DFT results

Within DFT-LDA, FeNi₃ (space group P6₃/mmc, no. 194) is found to have a net spin moment of 1.20 μB per atom. Experiment gives FeNi3 (Cu3Au type, Pm-3m) a saturation moment per atom of 1.2 μB (0 K, ordered state).
TeSe₂ (space group C2, no. 5) was studied in HSE06+D3(BJ), where its calculated maximum bandgap in the neighbourhood of the Fermi energy equals 1.226 eV and its calculated HOMO-LUMO energy gap ΔE_HL equals 1.226 eV.
NiCu₃Te₂Se₂ (space group Cmm2, no. 35) was studied in r2SCAN meta-GGA, where its average DOS within approximately ±0.4 eV of the Fermi level equals 0.724 states/eV per atom, its VRH shear modulus G equals 12.76 GPa, its Young's modulus (Voigt–Reuss–Hill average) equals 33.72 GPa, its energy relative to the composition-weighted average of Cu₃NiTe₄ and Cu₃NiSe₄ in their P4̄3m forms equals -7.780 meV atom⁻¹ and its speed of sound (longitudinal, polycrystalline) equals 2.793 km/s.
Within DFT-LDA, a NiZrSi₂(001) slab (space group Cmcm, no. 63) (7.6 Å thick) is found to have a calculated E_g of 0.00 eV.
Within DFT (PBEsol), the (10-10) surface of La3Ir2PtSn3 (space group P-62m) (6.5 Å film) is found to have an average DOS within approximately ±0.2 eV of the Fermi level of 0.662 states/eV per atom.
The (100) surface of YIrSi3 (space group I4mm) (8.3 Å film) was studied in HSE12s, where its calculated E_g equals 0.00 eV.
Within r2SCAN meta-GGA, a neutral Cd monovacancy (site 2 of 2) in Zn₃Cd₂MgSe₆ (space group P3m1, no. 156) (36-atom simulation cell) (remark: doubtful: the moment doesn't fit the electron count, so bands are partly filled on this k-mesh) is found to have a calculated maximum bandgap in the neighbourhood of the Fermi energy of 1.312 eV and a calculated HOMO-LUMO energy gap ΔE_HL of 0.000 eV.
Within r2SCAN meta-GGA, Ta4HfV3C6 (space group P1) is found to have an average DOS within approximately ±0.4 eV of the Fermi level of 0.438 states/eV per atom and an energy relative to the composition-weighted average of Ta₂V₂C₃ and Ta₂Hf₂C₃ in their C2/m forms of 39.94 meV atom⁻¹.